Computed values

r2SCAN run on AuCaMg2 (Cmcm, No. 63) finished: rms displacement along one axis at 298 K (Ca) = 0.114 Å, rms displacement along one axis at 298 K (Mg) = 0.112 Å, rms displacement along one axis at 298 K (Au) = 0.104 Å
r2SCAN+U run on CrO7SbY2 (Imma, No. 74) finished: rms displacement along one axis at 298 K (Y) = 0.075 Å, rms displacement along one axis at 298 K (Cr) = 0.054 Å, rms displacement along one axis at 298 K (Sb) = 0.048 Å, rms displacement along one axis at 298 K (O) = 0.071 Å
r2SCAN run on AlTaO4 (P21/c) finished: rms displacement along one axis at 298 K (Al) = 0.065 Å, rms displacement along one axis at 298 K (Ta) = 0.060 Å, rms displacement along one axis at 298 K (O) = 0.068 Å
r2SCAN run on ZrCrSi (Pnma) finished: rms displacement along one axis at 298 K (Zr) = 0.062 Å, rms displacement along one axis at 298 K (Cr) = 0.074 Å, rms displacement along one axis at 298 K (Si) = 0.070 Å
r2SCAN run on monoclinic double perovskite CaMoO6Sr2 finished: rms displacement along one axis at 298 K (Sr) = 0.092 Å, rms displacement along one axis at 298 K (Ca) = 0.073 Å, rms displacement along one axis at 298 K (Mo) = 0.062 Å, rms displacement along one axis at 298 K (O) = 0.096 Å
r2SCAN+rVV10 run on chalcopyrite GeSb2Zn (I-42d, No. 122) finished: rms displacement along one axis at 298 K (Zn) = 0.120 Å, rms displacement along one axis at 298 K (Ge) = 0.103 Å, rms displacement along one axis at 298 K (Sb) = 0.103 Å
r2SCAN run on Na2ZnB6O11 (C2/c) finished: rms displacement along one axis at 298 K (Na) = 0.128 Å, rms displacement along one axis at 298 K (Zn) = 0.139 Å, rms displacement along one axis at 298 K (B) = 0.095 Å, rms displacement along one axis at 298 K (O) = 0.112 Å
r2SCAN run on Fe2Ni (Cmcm, No. 63) finished: rms displacement along one axis at 298 K (Fe) = 0.069 Å, rms displacement along one axis at 298 K (Ni) = 0.074 Å
r2SCAN run on Sc2Se3 (Immm, No. 71) finished: rms displacement along one axis at 298 K (Sc) = 0.092 Å, rms displacement along one axis at 298 K (Se) = 0.096 Å
r2SCAN run on YNi4As2 (P42/mnm) finished: rms displacement along one axis at 298 K (Y) = 0.070 Å, rms displacement along one axis at 298 K (Ni) = 0.080 Å, rms displacement along one axis at 298 K (As) = 0.069 Å
r2SCAN+rVV10 run on BaP2SrZn (Cmc21, No. 36) finished: rms displacement along one axis at 298 K (Ba) = 0.107 Å, rms displacement along one axis at 298 K (Sr) = 0.095 Å, rms displacement along one axis at 298 K (Zn) = 0.115 Å, rms displacement along one axis at 298 K (P) = 0.094 Å
r2SCAN run on monoclinic Cr2K3NaO8 finished: rms displacement along one axis at 298 K (K) = 0.147 Å, rms displacement along one axis at 298 K (Na) = 0.119 Å, rms displacement along one axis at 298 K (Cr) = 0.103 Å, rms displacement along one axis at 298 K (O) = 0.160 Å
r2SCAN run on NaHF2 (Pnnm) finished: rms displacement along one axis at 298 K (Na) = 0.134 Å, rms displacement along one axis at 298 K (H) = 0.167 Å, rms displacement along one axis at 298 K (F) = 0.142 Å
r2SCAN run on CaIr2O6 (P-31m, No. 162) finished: rms displacement along one axis at 298 K (Ca) = 0.086 Å, rms displacement along one axis at 298 K (Ir) = 0.069 Å, rms displacement along one axis at 298 K (O) = 0.089 Å
r2SCAN run on beta-Al2Ca3N4 finished: rms displacement along one axis at 298 K (Ca) = 0.083 Å, rms displacement along one axis at 298 K (Al) = 0.063 Å, rms displacement along one axis at 298 K (N) = 0.074 Å
r2SCAN run on Cu2Nd4O7 (C2/m, No. 12) finished: rms displacement along one axis at 298 K (Nd) = 0.072 Å, rms displacement along one axis at 298 K (Cu) = 0.097 Å, rms displacement along one axis at 298 K (O) = 0.092 Å
r2SCAN run on InO8RbSe2 (R-3, No. 148) finished: rms displacement along one axis at 298 K (Rb) = 0.169 Å, rms displacement along one axis at 298 K (In) = 0.106 Å, rms displacement along one axis at 298 K (Se) = 0.103 Å, rms displacement along one axis at 298 K (O) = 0.136 Å
r2SCAN run on C6Ti5V (C2/m, No. 12) finished: rms displacement along one axis at 298 K (Ti) = 0.050 Å, rms displacement along one axis at 298 K (V) = 0.059 Å, rms displacement along one axis at 298 K (C) = 0.057 Å
r2SCAN+U run on MgMo2O5 (Cmcm, No. 63) finished: rms displacement along one axis at 298 K (Mg) = 0.077 Å, rms displacement along one axis at 298 K (Mo) = 0.060 Å, rms displacement along one axis at 298 K (O) = 0.087 Å
r2SCAN run on Sr2InAlO5 (Cmc21) finished: rms displacement along one axis at 298 K (Sr) = 0.083 Å, rms displacement along one axis at 298 K (In) = 0.073 Å, rms displacement along one axis at 298 K (Al) = 0.076 Å, rms displacement along one axis at 298 K (O) = 0.084 Å
r2SCAN run on LaHfNbO6 (P-31c) finished: rms displacement along one axis at 298 K (La) = 0.090 Å, rms displacement along one axis at 298 K (Hf) = 0.075 Å, rms displacement along one axis at 298 K (Nb) = 0.073 Å, rms displacement along one axis at 298 K (O) = 0.090 Å
r2SCAN+rVV10 run on InTeI (P21/c) finished: rms displacement along one axis at 298 K (In) = 0.161 Å, rms displacement along one axis at 298 K (Te) = 0.154 Å, rms displacement along one axis at 298 K (I) = 0.193 Å
r2SCAN run on CaO3P (P21/c, No. 14) finished: rms displacement along one axis at 298 K (Ca) = 0.098 Å, rms displacement along one axis at 298 K (P) = 0.091 Å, rms displacement along one axis at 298 K (O) = 0.114 Å
r2SCAN run on ordered Rb0.875Na0.125Si (Pa-3, No. 205) finished: rms displacement along one axis at 298 K (Rb) = 0.203 Å, rms displacement along one axis at 298 K (Na) = 0.169 Å, rms displacement along one axis at 298 K (Si) = 0.151 Å
r2SCAN+U run on NiSO4 (Pmn21) finished: rms displacement along one axis at 298 K (Ni) = 0.076 Å, rms displacement along one axis at 298 K (S) = 0.065 Å, rms displacement along one axis at 298 K (O) = 0.085 Å
r2SCAN run on Sc3InN2 (P63/mmc) finished: rms displacement along one axis at 298 K (Sc) = 0.060 Å, rms displacement along one axis at 298 K (In) = 0.087 Å, rms displacement along one axis at 298 K (N) = 0.066 Å
r2SCAN run on η-Ni3Ti (P63/mmc, No. 194) finished: rms displacement along one axis at 298 K (Ti) = 0.065 Å, rms displacement along one axis at 298 K (Ni) = 0.064 Å
r2SCAN run on BaFMgP (P4/nmm, No. 129) finished: rms displacement along one axis at 298 K (Ba) = 0.097 Å, rms displacement along one axis at 298 K (Mg) = 0.092 Å, rms displacement along one axis at 298 K (P) = 0.090 Å, rms displacement along one axis at 298 K (F) = 0.111 Å
r2SCAN run on As4MgRh6 (P-6m2, No. 187) finished: rms displacement along one axis at 298 K (Mg) = 0.126 Å, rms displacement along one axis at 298 K (Rh) = 0.078 Å, rms displacement along one axis at 298 K (As) = 0.070 Å
r2SCAN run on LaAlIrO6 (P-31c) finished: rms displacement along one axis at 298 K (La) = 0.085 Å, rms displacement along one axis at 298 K (Al) = 0.072 Å, rms displacement along one axis at 298 K (Ir) = 0.062 Å, rms displacement along one axis at 298 K (O) = 0.087 Å
r2SCAN run on Sn3Zr5 (P63/mcm, No. 193) finished: rms displacement along one axis at 298 K (Zr) = 0.075 Å, rms displacement along one axis at 298 K (Sn) = 0.073 Å
r2SCAN run on YMn2Si2 (I4/mmm) finished: rms displacement along one axis at 298 K (Y) = 0.067 Å, rms displacement along one axis at 298 K (Mn) = 0.064 Å, rms displacement along one axis at 298 K (Si) = 0.068 Å